Calculated properties

cubic Ni-Hg compound NiHg (110) surface (Pm3̄m, cubic), without spin polarization | GGA-PBE | surface energy σ 0.8 J m⁻²
tetragonal ThRh₂B₂C (101) surface (I4/mmm, tetragonal) | r²SCAN | surface energy σ 2.2 J m⁻²